With SevenNet-0 (machine-learned potential), we obtain for Tb3Ga5O12 in Ia-3d a bulk elastic modulus of 155 GPa. Calculations on L12 Sc$_{3}$In with DFT (LDA) yield a bulk elastic modulus of 72 GPa.